Simulation summary

Task: estimate the HSE06 result for BrCa3ClIP (space group Pmmm, No. 47) (remark: doubtful: the cell and its end members may not have kept one structure).
Answer: E_mix (ref. Ca3PClBr2 and Ca3PClI2, both P4/mmm) 3.944 meV/atom